Task: estimate the r2SCAN+D4 result for AlGaSe3 (Pmm2) (1 + 1 superlattice).
Answer: directional harmonic mean hole mass ⟨1/m_h*⟩⁻¹ 0.801 m0